{"compound": "non-crystalline In–Ga–Zn oxide with [In]:[Ga]:[Zn] = 4:1:1", "system": "H atom (neighbours Zn at 1.64 Å (which has 4 O), In at 1.86 Å (4 O); nearest O at 2.44 and 2.53 Å) at interstitial H (charge -1; as H on metal; nearest metals Zn at 1.6 Å, In at 1.9 Å, Ga at 2.8 Å, In at 2.9 Å and Ga at 3.0 Å)", "method": "DFT (r2SCAN)", "remark": "such values missed their lab check, which had only other elements; a learned potential made the glass; usually not the lowest form at this charge; includes a lasting rearrangement of the glass", "²H quadrupole coupling constant C_Q [MHz]": 0.051, "asymmetry parameter η of the electric field gradient tensor": 0.77}
{"compound": "amorphous In-Ga-Zn oxide (In:Ga:Zn = 2:3:1)", "system": "H atom (neighbours Ga at 1.59 Å (which has 3 O), In at 1.99 Å (4 O); nearest O at 2.56 and 2.64 Å) at an O vacancy holding two H (charge 0; as two H on metals; the missing O was bonded to 2 In and 1 Ga; nearest metals Ga at 1.8 Å, In at 2.1 Å, In at 2.5 Å, Ga at 3.0 Å and Zn at 3.0 Å)", "method": "HSE06 on r2SCAN geometries", "remark": "such values missed their lab check, which had only other elements; a learned potential made the glass", "²H quadrupole coupling constant C_Q [MHz]": 0.091, "asymmetry parameter η of the electric field gradient tensor": 0.09}
{"compound": "amorphous In-Ga-Zn oxide (In:Ga:Zn = 1:3:6)", "system": "H atom (neighbours In at 1.84 Å (which has 4 O), In at 2.10 Å (5 O); nearest O at 2.47 and 2.63 Å; H at 2.12 Å) at an O vacancy holding two H (charge 0; as two H on metals; the missing O was bonded to 3 In and 1 Zn; nearest metals Zn at 2.3 Å, In at 2.3 Å, In at 2.4 Å, In at 2.5 Å and In at 3.0 Å)", "method": "HSE06 on r2SCAN geometries", "remark": "such values missed their lab check, which had only other elements; a learned potential made the glass", "²H quadrupole coupling constant C_Q [MHz]": 0.041, "asymmetry parameter η of the electric field gradient tensor": 0.62}
{"compound": "amorphous GaZnO_x (Ga/Zn = 1/5)", "system": "H atom (of a hydroxyl; nearest O at 0.995 and 1.71 Å; its O has Ga at 1.89 Å (which has 4 O), Zn at 2.10 Å (3 O), Zn at 2.44 Å (5 O)) at an O vacancy holding two H (charge +2; as one H on metal and a hydroxyl; the missing O was bonded to 4 Zn; nearest metals Zn at 1.9 Å, Zn at 2.0 Å, Zn at 2.4 Å, Zn at 2.7 Å and Zn at 3.5 Å)", "method": "HSE06 on r2SCAN geometries", "remark": "such values missed their lab check, which had only other elements; a learned potential made the glass", "²H quadrupole coupling constant C_Q [MHz]": 0.202, "asymmetry parameter η of the electric field gradient tensor": 0.04}
{"compound": "amorphous In-Zn oxide (In:Zn = 1:1)", "system": "H atom (neighbours Zn at 1.61 Å (which has 3 O), In at 2.04 Å (6 O); nearest O at 2.47 and 2.65 Å) at interstitial H (charge -1; as H on metal; nearest metals Zn at 1.6 Å, In at 2.0 Å, In at 2.7 Å, Zn at 2.7 Å and Zn at 2.8 Å)", "method": "LAK on r2SCAN geometries", "remark": "such values missed their lab check, which had only other elements; a learned potential made the glass; usually not the lowest form at this charge; includes a lasting rearrangement of the glass", "²H quadrupole coupling constant C_Q [MHz]": 0.069, "asymmetry parameter η of the electric field gradient tensor": 0.21}
{"compound": "amorphous InGaZnO₄ generated with a cooling rate of 3 K/ps", "system": "H atom (of a hydroxyl; nearest O at 0.968 and 2.22 Å; its O has Zn at 2.08 Å (which has 3 O), In at 2.15 Å (6 O), In at 2.43 Å (6 O)) at interstitial H (charge -1; as a hydroxyl; nearest metals Zn at 2.5 Å, In at 2.6 Å, In at 2.7 Å, In at 2.7 Å and In at 2.7 Å)", "method": "DFT (r2SCAN)", "remark": "such values missed their lab check, which had only other elements; a learned potential made the glass; metals trap two of the electrons, and in HSE06 such forms are almost never as stable as charge +1; includes a lasting rearrangement of the glass", "²H quadrupole coupling constant C_Q [MHz]": 0.290, "asymmetry parameter η of the electric field gradient tensor": 0.03}
{"compound": "non-crystalline In–Ga–Zn oxide with [In]:[Ga]:[Zn] = 1:1:4", "system": "H atom (neighbours Zn at 1.68 Å (which has 4 O), In at 1.89 Å (4 O); nearest O at 2.62 and 2.65 Å) at an O vacancy holding two H (charge 0; as two H on metals; the missing O was bonded to 2 In and 2 Zn; nearest metals In at 2.0 Å, Zn at 2.1 Å, Zn at 2.2 Å, In at 2.9 Å and Ga at 3.1 Å)", "method": "HSE06 on r2SCAN geometries", "remark": "such values missed their lab check, which had only other elements; a learned potential made the glass", "²H quadrupole coupling constant C_Q [MHz]": 0.064, "asymmetry parameter η of the electric field gradient tensor": 0.39}
{"compound": "amorphous GaZnO_x (Ga/Zn = 2/1)", "system": "H atom (of a hydroxyl; nearest O at 0.980 and 1.80 Å; its O has Ga at 1.87 Å (which has 5 O), Ga at 1.98 Å (5 O)) at interstitial H (charge +1; as a hydroxyl; nearest metals Ga at 2.4 Å, Zn at 2.5 Å, Ga at 2.6 Å, Ga at 3.0 Å and Ga at 3.1 Å)", "method": "HSE06 on r2SCAN geometries", "remark": "such values missed their lab check, which had only other elements; a learned potential made the glass", "²H quadrupole coupling constant C_Q [MHz]": 0.244, "asymmetry parameter η of the electric field gradient tensor": 0.10}